Simulation summary

r2SCAN with HSE06 band edges predicts that the Cr_Hf defect in t-hafnium(IV) oxide (at the chemical-potential limit giving the lowest formation energy, Δμ(Cr) = -4.49 eV, Δμ(Hf) = -9.07 eV (elemental references)) (remark: not checked against measurements) has an E_f(q = +2, EF = E_VBM) of -2.12 eV, an E_f(q = +1, EF = E_VBM) of -0.44 eV, an E_f(q = 0, EF = E_VBM) of 1.35 eV, an E_f(q = -1, EF = E_VBM) of 3.83 eV, an E_f(q = -2, EF = E_VBM) of 8.30 eV and an E_f(q = -3, EF = E_VBM) of 13.96 eV.
ωB97M-V//ωB97X-D3(BJ) predicts that the gas-phase dissociative ionization e⁻ + SnCl3(OSiMe3) → SnCl2(OSiMe3) + Cl⁺ + 2 e⁻ (remark: not checked against measurements) has a 0 K thermochemical limit for the reaction of 16.63 eV.